| Compound | Symmetry | Case | Theory | Remark | Isotropic component of the ¹⁸³W hyperfine interaction [MHz] |
|---|---|---|---|---|---|
| InGaZnO4 | P2/m | Mg on Zn's site next to W on In's site, Ga and Zn ordered in rows, charge +2, spin 1/2, on the In site with 6 O at a mean 2.19 Å, about C1 symmetry, nucleus: W with 6 O at 1.92 to 2.04 Å, part of the defect and with the most spin | PBEsol on HSE06 geometries | transition-metal guests' couplings missed their lab check; sensitive to the k-mesh; much of the isotropic part may be the PAW potential's error; the PAW potential made test molecules' isotropic parts too large; the orbital term is left out, and may be large; the isotropic part lacks core polarization | -1.65 |